First-principles data

vdW-DF3-opt1 predicts that Y2H2SeS3 (space group Pm) (+0.75% uniaxial strain along [010]) has a strain-induced change in total energy of 0.250 meV atom⁻¹ and a stress along the uniaxial loading direction (positive for tension) of 0.551 GPa. r²SCAN predicts that Zn3MoO6 (space group R3, No. 146) ((0001) plane strained biaxially by +2%) has a strain-induced change in total energy of 5.239 meV atom⁻¹. AM05 gives ZnWO4 (space group P2/c, No. 13) (-2% strain applied along the [010] axis) a strain-induced change in total energy of 1.803 meV atom⁻¹ and a stress along the uniaxial loading direction (positive for tension) of -2.775 GPa. PET-OMAD-S (machine-learned potential) predicts that MgHgBeS3 (space group Imm2, No. 44) (ε_biax = -4.5% in the (001) plane, all other strains zero) has a strain-induced change in total energy of 39.02 meV atom⁻¹ and a half-trace of the in-plane stress tensor (compression negative) of -7.538 GPa.